Computed values

iron vanadium oxide Fe₂V₂O₇ [P1̄] | r2SCAN | mean atomic volume: 10.2 Å3/atom